DFT results

HSE06@PBE run on Mo₂SeTe₃ [P3m1, #156], uniaxial strain ε = +2% along [112̄0] finished: theoretical VBM–CBM gap = 0.83 eV
HSE06@PBE run on Cs4MgAs2Cl12 [R-3m] finished: theoretical VBM–CBM gap = 4.14 eV
EAM (force field) run on Mo₅Ti₃ [C2/m, #12] finished: lowest Γ-point phonon frequency excluding acoustic modes (imaginary reported as negative) = 119.9 1/cm
r²SCAN+SOC run on wurtzite CdSe [P63mc] finished: Voigt–Reuss–Hill shear modulus = 14.91 GPa, Young's modulus (Voigt–Reuss–Hill average) = 40.78 GPa, single-crystal elastic constant C11 = 72.36 GPa, single-crystal elastic constant C12 = 44.04 GPa, single-crystal elastic constant C13 = 37.16 GPa, single-crystal elastic constant C33 = 81.64 GPa; vs experiment: shear modulus 15 GPa (polycrystal, 298 K), Young's modulus 42 GPa, C11 74.9 GPa (single crystal, 298 K), C12 45.2 GPa (hexagonal, single crystal, constant electric field), C13 39.3 GPa (hexagonal, point group 6mm, single crystal), C33 81.7 GPa (hexagonal, 298 K, ultrasound)
PBEsol run on FeSi-type RuSi [P213] finished: cell volume per atom = 13.0 Å³ per atom
r2SCAN run on tetragonal Fe₂BaAs₂, +2.4% (001) biaxial strain finished: N(E) within ~0.2 eV of EF = 0.547 states/eV per atom
r²SCAN+D3(BJ) run on Ti₃NbSi₂Ge₂ [Pm, #6], (001) in-plane biaxial strain of +3%, no out-of-plane cell relaxation finished: DOS(EF) = 0.591 states/eV per atom
PET-OMat-S (machine-learned potential) run on Ca4HfN4 [P-1], -1% biaxial strain in the (100) plane finished: strain energy Es = 1.670 meV atom⁻¹, mean in-plane stress σ∥ (positive = tensile) = -1.574 GPa
revTPSS run on Ag₃Ni₃Mo₂ [Pm, #6] finished: theoretical VBM–CBM gap = 0.00 eV
PBE run on CoKO₂ [I4̄, #82], -1.5% (001) biaxial strain finished: out-of-plane strain ε⊥ for the (001) orientation = 3.124 %
PBEsol run on α-Ti [P6₃/mmc, #194], (0001) in-plane biaxial strain of +1%, no out-of-plane cell relaxation (remark: without LO-TO splitting) finished: highest-frequency Γ mode without LO–TO splitting = 188 1/cm
PET-OMat-S (machine-learned potential) run on Al₂PSb [Cm, #8] finished: cell volume per atom = 20.1 Å³ per atom
SevenNet-l3i5 (machine-learned potential) run on AlInPAs [R3m, #160], -1% (0001) biaxial strain finished: strain energy Es = 1.954 meV atom⁻¹, mean in-plane stress σ∥ (positive = tensile) = -1.282 GPa
MACE-MPA-0 (machine-learned potential) run on WSiGe [P3₂12, #153], uniaxially strained by +1.5% along [0001], zero transverse strain finished: lowest Γ-point phonon frequency excluding acoustic modes (imaginary reported as negative) = 99.02 1/cm
PET-OMat-S+D3(BJ) (machine-learned potential) run on BiSb₃Te₆ [R3m, #160] finished: formation energy per atom = -0.15 eV atom⁻¹
SevenNet-0 (machine-learned potential) run on CrAgSeTe [R3m, #160], +3% (0001) biaxial strain finished: cell volume per atom = 24.4 Å³ per atom